Calculated properties

| formula | case | theory | remark | result |
|---|---|---|---|---|
| pristine C54 TiSi2(001) | surface Ti atom (bonded to 8 Si, and to F of the adsorbate; 0.1 Å above the adsorbate-free surface's top heavy atom) beside adsorbed atomic F, 0.64 nm⁻² coverage | PBEsol ΔSCF on r²SCAN+rVV10 geometries | its lab check passed, but had no case like this; the thin slab distorts; the surface is metastable, as it has a lower form; its calibration, in a metal, may not carry over | Fermi-referenced Ti 2p3/2 XPS binding energy calibrated to a single measured peak 454.44 eV |
| m-HfO2(001) between two Ti3AlC(001) contacts | Ti atom (bonded to 1 H at 2.03 Å, 2 C at 2.10 to 2.11 Å and 2 Al at 2.80 to 2.96 Å; bonded to the added H; 4.1 Å into the electrode from the electrode's outer plane) at interstitial H (4.1 Å into the electrode from the electrode's outer plane) in a stack | r²SCAN ΔSCF | atoms' shifts narrowly missed their lab check; one small model of the interface; the stack's own moments are left out | XPS binding energy of Ti 2p3/2 with respect to the Fermi level, calibrated to a single experimental line 454.21 eV; Ti 2p core-level shift (CLS) referenced to the mean binding energy within the electrode in the absence of the defect 0.04 eV |
| clean (100) surface of TiN | surface Ti atom (bonded to 5 N, and to 2 N of the adsorbate; 0.2 Å above the adsorbate-free surface's top heavy atom) beside intact adsorbed N2O, 0.86 nm⁻² coverage | PBEsol ΔSCF on r²SCAN+rVV10 geometries | its lab check passed, but had no case like this; its calibration, in a metal, may not carry over; at best metastable, as a reacted form is lower | Fermi-referenced Ti 2p3/2 XPS binding energy calibrated to a single measured peak 454.99 eV |
| a-Ta2O5 between two TiN(001) contacts (5.2 extra O/nm²) | Ti atom (bonded to 6 N at 2.11 to 2.14 Å; 4.3 Å into the electrode from the electrode's outer plane) in a stack | LAK ΔSCF on r²SCAN geometries | atoms' shifts narrowly missed their lab check; one small model of the interface | XPS binding energy of Ti 2p3/2 with respect to the Fermi level, calibrated to a single experimental line 454.92 eV; Ti 2p core-level shift relative to the mean binding energy inside the electrode 0.00 eV |
| monoclinic ZrO2(010) slab contacted on both sides by TiN(001), with a surplus of 5.5 O atoms nm⁻² | Ti atom (bonded to 1 O at 1.98 Å and 5 N at 2.04 to 2.20 Å; 3.1 Å from the defect's centre; in the electrode's outer plane) at C on O's site (0.8 Å outside the electrode's outer plane) in a stack | PBEsol ΔSCF on r²SCAN geometries | atoms' shifts narrowly missed their lab check; one small model of the interface; includes a wider rearrangement of the stack; atoms move off their sites | XPS binding energy of Ti 2p3/2 with respect to the Fermi level, calibrated to a single experimental line 456.09 eV; Ti 2p core-level shift (CLS) referenced to the mean binding energy within the electrode in the absence of the defect 0.60 eV; initial-state component of the Ti 2p binding-energy shift, referenced to the average peak position inside the electrode in the defect-free structure 0.49 eV; screening term of ΔBE(Ti 2p) vs. avg. BE inside the electrode without the defect 0.11 eV |
| MIM capacitor with TiN(001) electrodes, amorphous HfO2 and amorphous SiO2 dielectrics and 1.7 added O per nm² | Ti atom (bonded to 1 O at 2.05 Å and 5 N at 2.06 to 2.15 Å; in the electrode's outer plane against the amorphous HfO2) in a stack | PBEsol ΔSCF on r²SCAN geometries | atoms' shifts narrowly missed their lab check; one small model of the interface | XPS binding energy of Ti 2p3/2 with respect to the Fermi level, calibrated to a single experimental line 455.75 eV; Ti 2p core-level shift relative to the mean binding energy inside the electrode 0.17 eV; Ti 2p core-level shift in the initial-state approximation, referenced to the mean line inside the electrode 0.19 eV; final-state (screening) contribution to the Ti 2p binding-energy shift, referenced to the electrode-interior average -0.02 eV |
| a-HfO2 between two TiN(001) contacts (5.2 extra O/nm²) | added Ti atom (bonded to 6 O at 1.80 to 2.42 Å; 2.6 Å into the amorphous HfO2 from the electrode's outer plane) at Ti on Hf's site (2.6 Å into the amorphous HfO2 from the electrode's outer plane) in a stack | r²SCAN ΔSCF | atoms' shifts narrowly missed their lab check; one small model of the interface; the stack has a lower, rebuilt form; a final state screened by an electron from the metal, up to 1 eV under the poorly screened one | XPS binding energy of Ti 2p3/2 with respect to the Fermi level, calibrated to a single experimental line 457.12 eV; Ti 2p core-level shift (CLS) referenced to the mean binding energy within the electrode in the absence of the defect 2.06 eV |
| fluorinated anatase TiO2(101), with 5.2 terminal F and 5.2 bridging F per nm² | surface Ti atom (bonded to 5 O and F; 2.8 Å below the surface's top heavy atom; one of 6 alike) | PBEsol ΔSCF on r²SCAN+rVV10 geometries | its lab check passed, but had no case like this; its calibration, in a metal, may not carry over; functionals disagree widely; less sure for a transition metal in a compound | Ti 2p3/2 binding energy (referenced to the vacuum level, calibrated to one measured line) 464.78 eV |
| (0001) face of beta-Si3N4 bearing 6.0 NH2 and 6.0 NH species per square nanometre | Ti atom (bonded to 4 Br, and to N of the surface) of intact adsorbed TiBr4, 0.67 nm⁻² coverage | PBEsol ΔSCF on r²SCAN+rVV10 geometries | its lab check passed, but had no case like this; its calibration, in a metal, may not carry over; less sure, as electrons probably drifted into a level that the hole pulls down; less sure for a transition metal in a compound | E_B(Ti 2p3/2) (adsorbate-free surface E_vac = 0, calibrated to one experimental line) 460.81 eV |
| gaseous (cyclopentadienyl)tris(dimethylamido)titanium (TiCp(NMe2)3) | Ti atom (bonded to 3 N and 5 C), isolated molecular species | r²SCAN ΔSCF on r²SCAN+rVV10 geometries | its calibration, in a metal, may not carry over; less sure for a transition metal in a compound | Ti 2p3/2 binding energy (referenced to the vacuum level, calibrated to one measured line) 460.72 eV |
| clean (110) surface of NiAl | Ti atom (bonded to 4 N, and to 2 Ni of the surface) of intact adsorbed Ti(NMe2)4, 1.08 nm⁻² coverage | RPBE ΔSCF on r²SCAN+rVV10 geometries | its lab check passed, but had no case like this; its calibration, in a metal, may not carry over; less sure for a transition metal in a compound | Fermi-referenced Ti 2p3/2 XPS binding energy calibrated to a single measured peak 455.25 eV |